Computed values

crystal  system  theory  remark  boron adsorption energy ΔE_ads referenced to BH3(g) − 3/2 H2(g) (negative values are exothermic) [eV]
adatom of boron on the RhAl(110) surface terminated by a mixed aluminum–rhodium layer  B coverage 1.3 atoms/nm², lowest-energy site  BEEF-vdW on rescaled rev-vdW-DF2 geometries  the same calculation in rev-vdW-DF2 missed its lab check on pure metals  -0.09